Computed values

## hexagonal MnCuGa (space group P6$_3$/mmc)
PBEsol+DMFT results
largest long-lived d-shell local moment in the paramagnetic state: 3.038 μ_B
largest instantaneous d-electron local moment: 3.305 μ_B

## RbLaSe2 (space group R-3m), (11-20) surface, 8.8 Å film
HSE06 results
ionisation energy: 4.9 eV

## tetragonal CaRhGa$_3$ (space group I4mm), (100) surface, 8.4 Å thick
r2SCAN results
avg. NN distance r$_{NN}$: 2.574 Å
vertical distance between the film's topmost and bottommost nuclei: 7.284 Å
shortest interatomic distance: 2.360 Å

## tetragonal Sr$_2$CaTcO$_6$ (space group I4/m)
r2SCAN results
density of electronic states g(E) within roughly 0.4 eV on either side of the Fermi level: 0.538 states/eV per atom

## Hf3Se2 (space group I4/mmm), sheet, 1 layer
r2SCAN+rVV10 results
remark: doubtful: the average over energy may be far from the value at the Fermi level itself, and can even change the other way
density of electronic states g(E) within roughly 0.2 eV on either side of the Fermi level: 0.265 states/eV per atom

## orthorhombic Fe$_4$Ni$_5$ (space group Immm)
PBEsol results
lowest ω$_{opt}$(Γ) (< 0 if imaginary): -59.51 cm^-1

## monoclinic ordered Ge$_{0.75}$Si$_{0.25}$O$_2$ (space group C2), neutral antisite Si on the Ge sublattice (site 1 of 2), 24-atom simulation cell
PBEsol results
calculated largest gap near E$_F$: 4.006 eV
calculated energy gap between occupied and unoccupied states: 4.006 eV

## monoclinic SrAgSbSe$_3$ (space group P2$_1$/m)
MS1 results
ΔE$_f$: -0.8 eV/atom

## cubic Sc$_2$RhZn (space group Fm$\bar{3}$m), (110) surface, 6.9 Å thick
PBEsol results
density of electronic states g(E) within roughly 0.2 eV on either side of the Fermi level: 0.825 states/eV per atom

## BaAg2SiSe2Te2 (space group Fmm2), (110) surface, 14.5 Å film
HSE06 results
surface energy σ: 0.2 J/m^2

## cubic CaCu$_3$O$_4$ (space group Pm$\bar{3}$n), neutral O-site vacancy, 32-atom simulation cell
HSEsol results
density of electronic states g(E) within roughly 0.4 eV on either side of the Fermi level: 0.262 states/eV per atom

## B-Ta$_2$O$_5$, (001) surface, 10.7 Å thick
PBEsol results
ionisation energy: 8.4 eV

## tetragonal Pd$_4$CuAl$_3$ (space group P4/mmm), neutral Al-site vacancy (14-fold site), 32-atom simulation cell
r2SCAN results
mean radial shift ⟨Δr⟩ of the defect's first neighbours (negative if inward): -0.021 Å
maximum host-atom displacement: 0.086 Å

## tetragonal ordered Mg$_{0.2}$Zn$_{0.8}$Rh (space group P4/mmm), (110) surface, 8.5 Å thick
PBEsol results
remark: doubtful
density of electronic states g(E) within roughly 0.2 eV on either side of the Fermi level: 0.935 states/eV per atom

## orthorhombic Ir$_3$Co (space group Imm2), (100) surface, 5.4 Å thick
HSE12s results
density of electronic states g(E) within roughly 0.2 eV on either side of the Fermi level: 0.388 states/eV per atom
spin polarization near E$_F$: 10.14 %
maximum local spin moment: 2.633 μ_B

## trigonal Pd$_2$NiTe$_6$ (space group P$\bar{3}$1m), (10$\bar{1}$0) surface, 17.9 Å thick
PBEsol results
surface energy σ: 0.7 J/m^2

## hexagonal Y$_3$MnAl$_3$SiGe (space group P$\bar{6}$)
MACE-MPA-0 (machine-learned potential) results
transverse sound velocity v$_t$ of the polycrystalline aggregate: 3.437 km/s
elastic Debye temperature θ$_D$: 419.8 K

## orthorhombic NiPdSe$_2$ (space group Pnnm)
PBEsol+DMFT results
largest long-lived d-shell local moment in the paramagnetic state: 0.151 μ_B
largest instantaneous d-electron local moment: 1.052 μ_B
quasiparticle mass enhancement factor m*/m$_b$: 1.282

## orthorhombic FePtPdNi$_5$ (space group Pmmm), neutral Ni-site vacancy (next to 2 Fe, 8 Ni and 2 Pt), 32-site supercell, all Δμ = 0 relative to the elemental phases
r2SCAN results
formation enthalpy: 1.8 eV

## tetragonal Hf$_4$RuRh (space group P4/mmm)
PBEsol+DMFT results
largest long-lived d-shell local moment in the paramagnetic state: 0.070 μ_B
largest instantaneous d-electron local moment: 1.456 μ_B
quasiparticle mass enhancement factor m*/m$_b$: 1.034

## HfMnIrRh (space group F-43m), neutral Hf-on-Rh antisite, 32-atom cell, from the pure elements
PBEsol results
formation enthalpy: 1.7 eV

## orthorhombic Hf$_3$ZnO (space group Cmcm), In substitutional on Zn, 1 in every 6 substituted
r2SCAN+rVV10 results
density of electronic states g(E) within roughly 0.4 eV on either side of the Fermi level: 0.510 states/eV per atom

## Cd2Zn2SeTe3 (space group C2), S substituting for Te (site 1 of 2), 1 in 12
r2SCAN results
lattice parameter a: 13.67 Å
unit-cell parameter b: 6.219 Å
c-axis lattice parameter: 6.208 Å
average bond length at the dopant site (4 nearest neighbors): 2.513 Å
relative change in volume per atom: -2.089 %

## tetragonal Zr$_2$N (space group I4$_1$/amd)
r2SCAN+D3(BJ)-ATM results
density of electronic states g(E) within roughly 0.4 eV on either side of the Fermi level: 0.412 states/eV per atom